{"formula": "InSeTe2", "sg": "P21/m", "xc": "r2SCAN+rVV10", "elastic constant (C46) [GPa]": -0.2}